Formula, Space group, Method, DOS within ~0.2 eV of EF [states/eV per atom]
cubic intermetallic HfAuAgZn, F-43m, PBEsol+SOC, 0.376